Simulation summary

WMo₂VTe₈ (space group P-6m2), Cr atom occupying a W lattice site (Cr_W), sublattice concentration 1/4 / r2SCAN+rVV10 / total magnetic moment per cell 4.08 μB / highest spin moment of any atom 2.382 μB
ordered Hf₂Ge₀.₅Si₀.₅ (space group P4/mcc), (101) surface, 4.1 Å thick film / hybrid DFT (HSE06) / DOS near E_F (about ±0.2 eV) 0.700 states/eV per atom
TaMoReSe₆ (space group Cm) / PET-OMAD-S+D3(BJ) (machine-learned potential) / bulk modulus B_0 66 GPa
TiCo₂P₂ (space group P-3m1) / PET-OMat-S (machine-learned potential) / elastic stiffness coefficient c44 87.06 GPa / polycrystalline Poisson's ratio ν (Hill average) 0.300 / isotropic aggregate V_P 6.912 km s⁻¹ / polycrystalline shear wave velocity 3.696 km s⁻¹ / Θ_D (elastic) 521.6 K
YCuO3 (space group Pbcm) / DD-PBE0 / calculated largest energy gap near the Fermi level 2.461 eV / calculated HOMO-LUMO energy gap ΔE_HL 2.461 eV
Sr₂Ir₄SnSb₃ (space group P-4m2), neutral Sb vacancy (V_Sb) (4-fold site), supercell size: 30 atoms / DFT (PBEsol) / DOS near E_F (about ±0.4 eV) 0.616 states/eV per atom
CoGa₂Al₆ (space group P-62m), (10-10) surface, 11.8 Å thick film / DFT (PBEsol) / work function 4.33 eV
Ta₅WCN₅ (space group Pm) / hybrid DFT (HSE06) / DOS near E_F (about ±0.4 eV) 0.108 states/eV per atom
Ga₂Sn₂Bi (space group I4/mmm), (101) surface, 3.8 Å thick film / DFT (PBEsol) / DOS near E_F (about ±0.2 eV) 0.649 states/eV per atom
ilmenite-type ZnGeO₃, Se atom occupying a Ge lattice site (Se_Ge), sublattice concentration 1/8 / DFT (PBEsol) / substitution energy 4.24 eV
orthorhombic YAlO₃, H atom occupying an O lattice site (H_O) (5-fold site), dopant: H, 4.17% / MN15 / calculated largest energy gap near the Fermi level 5.525 eV / calculated HOMO-LUMO energy gap ΔE_HL 3.323 eV / total magnetic moment per cell 1 μB / highest spin moment of any atom 0.289 μB
TlCuSe (space group P4/nmm), neutral F in an interstitial position (Fᵢ), relative to the pure elements, supercell of 24 atoms / vdW-DF2 (remark: doubtful: it includes the strain energy of another functional's geometry) / energy of formation -3.19 eV